Computed values

HfSr2Se4 [I4/mmm]; MACE-MPA-0 (machine-learned potential); elastic modulus C44 15.97 GPa; Voigt-Reuss-Hill Poisson ratio ν_VRH 0.320; polycrystalline longitudinal sound velocity 3.895 km s⁻¹; isotropic aggregate V_S 2.004 km s⁻¹; elastic-constant Debye temperature T_D 215.9 K
RhCs2F5 [P4/mmm]; HSE06; elastic modulus C44 10.52 GPa; highest Gamma-point phonon wavenumber of the calculated cell 524.9 cm^-1; Voigt-Reuss-Hill Poisson ratio ν_VRH 0.265; polycrystalline longitudinal sound velocity 3.135 km s⁻¹; isotropic aggregate V_S 1.774 km s⁻¹; elastic-constant Debye temperature T_D 208.0 K
Cd3HgSeTe3 [P3m1]; PBEsol; elastic modulus C44 11.50 GPa; Voigt-Reuss-Hill Poisson ratio ν_VRH 0.359; polycrystalline longitudinal sound velocity 3.101 km s⁻¹; isotropic aggregate V_S 1.456 km s⁻¹; elastic-constant Debye temperature T_D 152.5 K
Cu2ScY [Fm-3m]; HSE06; elastic modulus C44 26.65 GPa; Voigt-Reuss-Hill Poisson ratio ν_VRH 0.327; polycrystalline longitudinal sound velocity 4.547 km s⁻¹; isotropic aggregate V_S 2.304 km s⁻¹; elastic-constant Debye temperature T_D 286.2 K
PdNi3Fe2 [P4/mmm]; EAM (force field) (remark: doubtful: it relaxed to a cell whose proportions differ from the given one's by over 8%); elastic modulus C44 99.40 GPa; Voigt-Reuss-Hill Poisson ratio ν_VRH 0.394; polycrystalline longitudinal sound velocity 4.452 km s⁻¹; isotropic aggregate V_S 1.859 km s⁻¹; elastic-constant Debye temperature T_D 274.3 K
AgPd3Hf2 [P4mm]; MACE-MPA-0 (machine-learned potential); elastic modulus C44 61.66 GPa; Voigt-Reuss-Hill Poisson ratio ν_VRH 0.335
RhLi2O2F [P-3m1]; PET-OMat-S (machine-learned potential); elastic modulus C44 32.98 GPa; Voigt-Reuss-Hill Poisson ratio ν_VRH 0.317; polycrystalline longitudinal sound velocity 5.556 km s⁻¹; isotropic aggregate V_S 2.879 km s⁻¹; elastic-constant Debye temperature T_D 454.1 K
Bi2AgK2Rb3 [R-3m]; PET-OMAD-S+D3(BJ) (machine-learned potential); elastic modulus C44 4.03 GPa; highest Gamma-point phonon wavenumber of the calculated cell 177.8 cm^-1; Voigt-Reuss-Hill Poisson ratio ν_VRH 0.299; polycrystalline longitudinal sound velocity 2.352 km s⁻¹; isotropic aggregate V_S 1.259 km s⁻¹; elastic-constant Debye temperature T_D 126.1 K
Nb2CSb MAX phase [P63/mmc]; SevenNet-l3i5 (machine-learned potential); elastic modulus C44 45.87 GPa; Voigt-Reuss-Hill Poisson ratio ν_VRH 0.376; polycrystalline longitudinal sound velocity 5.131 km s⁻¹; isotropic aggregate V_S 2.288 km s⁻¹; elastic-constant Debye temperature T_D 302.5 K
Al6GaAs5P2 [R3m]; PET-MAD-S 1.6 (machine-learned potential); elastic modulus C44 36.54 GPa; Voigt-Reuss-Hill Poisson ratio ν_VRH 0.254; empirical Vickers hardness estimate 6.292 GPa; polycrystalline longitudinal sound velocity 5.948 km s⁻¹; isotropic aggregate V_S 3.416 km s⁻¹; elastic-constant Debye temperature T_D 401.9 K
ZnTiZr4 [P4/mmm]; MACE-MPA-0 (machine-learned potential) (remark: doubtful: it relaxed to a cell whose proportions differ from the given one's by over 8%); elastic modulus C44 59.42 GPa; Voigt-Reuss-Hill Poisson ratio ν_VRH 0.362; polycrystalline longitudinal sound velocity 4.595 km s⁻¹; isotropic aggregate V_S 2.138 km s⁻¹; elastic-constant Debye temperature T_D 260.5 K
Y2PtIn [P4/mmm]; PET-OMAD-S (machine-learned potential); elastic modulus C44 41.88 GPa; Voigt-Reuss-Hill Poisson ratio ν_VRH 0.349; polycrystalline longitudinal sound velocity 3.519 km s⁻¹; isotropic aggregate V_S 1.693 km s⁻¹; elastic-constant Debye temperature T_D 198.8 K
ZrMoRu [I4mm]; PET-OMat-S (machine-learned potential); elastic modulus C44 75.66 GPa; Voigt-Reuss-Hill Poisson ratio ν_VRH 0.370; polycrystalline longitudinal sound velocity 5.154 km s⁻¹; isotropic aggregate V_S 2.341 km s⁻¹; elastic-constant Debye temperature T_D 304.9 K
Ag2PdLa [R3m]; SevenNet-l3i5 (machine-learned potential); elastic modulus C44 17.56 GPa; Voigt-Reuss-Hill Poisson ratio ν_VRH 0.395; polycrystalline longitudinal sound velocity 3.420 km s⁻¹; isotropic aggregate V_S 1.425 km s⁻¹; elastic-constant Debye temperature T_D 169.7 K
BiAl4AsSb2 [R3m]; PBEsol; elastic modulus C44 25.21 GPa; Voigt-Reuss-Hill Poisson ratio ν_VRH 0.277; polycrystalline longitudinal sound velocity 4.412 km s⁻¹; isotropic aggregate V_S 2.450 km s⁻¹; elastic-constant Debye temperature T_D 266.9 K
ZnCs2Cl2Br2 [I4/mmm]; PET-OMAD-S (machine-learned potential); elastic modulus C44 3.50 GPa; Voigt-Reuss-Hill Poisson ratio ν_VRH 0.311; polycrystalline longitudinal sound velocity 2.537 km s⁻¹; isotropic aggregate V_S 1.328 km s⁻¹; elastic-constant Debye temperature T_D 139.3 K
ZrSc2Mg [P4/mmm]; PET-MAD-S 1.6 (machine-learned potential); elastic modulus C44 43.77 GPa; Voigt-Reuss-Hill Poisson ratio ν_VRH 0.288; polycrystalline longitudinal sound velocity 4.905 km s⁻¹; isotropic aggregate V_S 2.675 km s⁻¹; elastic-constant Debye temperature T_D 307.8 K
Sc4ZnMgO8 [R3m]; PET-MAD-S 1.6 (machine-learned potential); elastic modulus C44 61.51 GPa; Voigt-Reuss-Hill Poisson ratio ν_VRH 0.303; polycrystalline longitudinal sound velocity 7.985 km s⁻¹; isotropic aggregate V_S 4.246 km s⁻¹; elastic-constant Debye temperature T_D 620.7 K
GeTe3 [P4/mmm]; SevenNet-0 (machine-learned potential); elastic modulus C44 5.14 GPa; Voigt-Reuss-Hill Poisson ratio ν_VRH 0.353
HfPd2Ni [I4/mmm]; PET-OMat-S (machine-learned potential); elastic modulus C44 88.32 GPa; Voigt-Reuss-Hill Poisson ratio ν_VRH 0.320; polycrystalline longitudinal sound velocity 4.667 km s⁻¹; isotropic aggregate V_S 2.401 km s⁻¹; elastic-constant Debye temperature T_D 323.1 K
SnGaTi4N2 [P-6m2]; MACE-MPA-0 (machine-learned potential); elastic modulus C44 98.16 GPa; Voigt-Reuss-Hill Poisson ratio ν_VRH 0.229; polycrystalline longitudinal sound velocity 6.617 km s⁻¹; isotropic aggregate V_S 3.921 km s⁻¹; elastic-constant Debye temperature T_D 540.0 K
SnAgRbCl6 [P312]; PET-OMat-S (machine-learned potential); elastic modulus C44 4.57 GPa; Voigt-Reuss-Hill Poisson ratio ν_VRH 0.368; polycrystalline longitudinal sound velocity 2.359 km s⁻¹; isotropic aggregate V_S 1.077 km s⁻¹; elastic-constant Debye temperature T_D 112.2 K
Ni2MoSi2 [P4/mbm]; PET-OMat-S (machine-learned potential); elastic modulus C44 76.52 GPa; Voigt-Reuss-Hill Poisson ratio ν_VRH 0.287; polycrystalline longitudinal sound velocity 6.801 km s⁻¹; isotropic aggregate V_S 3.718 km s⁻¹; elastic-constant Debye temperature T_D 537.0 K
AlGaB3N5 [R3m]; PET-MAD-S 1.6 (machine-learned potential); elastic modulus C44 138.2 GPa; Voigt-Reuss-Hill Poisson ratio ν_VRH 0.245; empirical Vickers hardness estimate 25.83 GPa; polycrystalline longitudinal sound velocity 10.96 km s⁻¹; isotropic aggregate V_S 6.370 km s⁻¹; elastic-constant Debye temperature T_D 1059 K
Rh3As2 [P-3m1]; SevenNet-0 (machine-learned potential) (remark: doubtful: the cell is unstable against strain in DFT); elastic modulus C44 28.93 GPa; Voigt-Reuss-Hill Poisson ratio ν_VRH 0.437; polycrystalline longitudinal sound velocity 4.643 km s⁻¹; isotropic aggregate V_S 1.552 km s⁻¹; elastic-constant Debye temperature T_D 208.8 K
Ag2Sb [Fm-3m]; LDA; elastic modulus C44 7.16 GPa; Voigt-Reuss-Hill Poisson ratio ν_VRH 0.470; polycrystalline longitudinal sound velocity 3.336 km s⁻¹; isotropic aggregate V_S 0.788 km s⁻¹; elastic-constant Debye temperature T_D 95.65 K
Rh2SrGeP [I4mm]; PET-OMAD-S (machine-learned potential); elastic modulus C44 58.69 GPa; Voigt-Reuss-Hill Poisson ratio ν_VRH 0.228; polycrystalline longitudinal sound velocity 4.299 km s⁻¹; isotropic aggregate V_S 2.553 km s⁻¹; elastic-constant Debye temperature T_D 322.9 K
AlPtCuTi [F-43m]; PET-OMat-S (machine-learned potential); elastic modulus C44 85.39 GPa; Voigt-Reuss-Hill Poisson ratio ν_VRH 0.389
Sn2SiGe3 [P3m1]; PET-OMat-S (machine-learned potential); elastic modulus C44 29.23 GPa; Voigt-Reuss-Hill Poisson ratio ν_VRH 0.238; empirical Vickers hardness estimate 4.820 GPa; polycrystalline longitudinal sound velocity 4.352 km s⁻¹; isotropic aggregate V_S 2.551 km s⁻¹; elastic-constant Debye temperature T_D 279.7 K
ordered CdSe0.8Te0.2 [R3m]; PET-OMAD-S (machine-learned potential); elastic modulus C44 12.09 GPa; Voigt-Reuss-Hill Poisson ratio ν_VRH 0.367; polycrystalline longitudinal sound velocity 3.441 km s⁻¹; isotropic aggregate V_S 1.575 km s⁻¹; elastic-constant Debye temperature T_D 171.4 K
In4NAs2Bi [I-4]; PBEsol; elastic modulus C44 26.60 GPa; Voigt-Reuss-Hill Poisson ratio ν_VRH 0.341; polycrystalline longitudinal sound velocity 3.669 km s⁻¹; isotropic aggregate V_S 1.803 km s⁻¹; elastic-constant Debye temperature T_D 202.7 K
YGaO2Se [P4mm]; SevenNet-0 (machine-learned potential); elastic modulus C44 19.75 GPa; Voigt-Reuss-Hill Poisson ratio ν_VRH 0.316; polycrystalline longitudinal sound velocity 5.056 km s⁻¹; isotropic aggregate V_S 2.624 km s⁻¹; elastic-constant Debye temperature T_D 339.0 K